Computed values

Formula	Space group	Case	measured	Functional	Theoretical E_g [eV]
monoclinic SrMg3SnN4	Cm	-	-	MS-PBEl	1.08
tetragonal ordered Mg0.25Zn0.75Ni	P4/mmm	with the lattice vectors of MgPd4Zn3	-	hybrid DFT (HSE06)	0.00
trigonal Hf3S2Se2Te2	P3m1	shear strain of +3.6% between the [1-100] and [0001] directions	-	r²SCAN+D3(BJ)	0.00
tetragonal TaSbRh6	P4/mmm	uniaxial strain ∥ [110]: -1.2%	-	hybrid DFT (HSE06)	0.00
Pb2ZnS2Se	Cmc21	-1.5% biaxial strain in the (001) plane	-	DFT-PBEsol	0.73
hexagonal ZrPoTe	P6_3mc	-	-	HSE06+D3(BJ)	0.00
monoclinic TiTe3	P2_1/m	uniaxial strain ∥ [100]: +3%	-	r²SCAN+rVV10	0.00
tetragonal NaCoC4O4	I-4m2	-	-	hybrid DFT (HSE06)	4.66
orthorhombic URe2	Cmcm	(001) plane strained biaxially by +2%	-	HSE12s	0.00
monoclinic ordered GeSe0.5Te0.5	Cm	-	-	TPSS	0.00
orthorhombic-I HfO2	-	-	HfO2 (phase not stated): band gap = 5.78 eV	DFT (r2SCAN)	4.83
monoclinic C14H24Pb2	C2/m	-	-	mTASK	5.53